rock-salt stannous selenide, tin-site ruthenium (RuSn), 1 in every 16 substituted by PBEsol+DMFT → highest long-lived on-site d-electron moment in the paramagnetic (PM) phase 0.046 μ_B, largest instantaneous d-shell magnetic moment 1.180 μ_B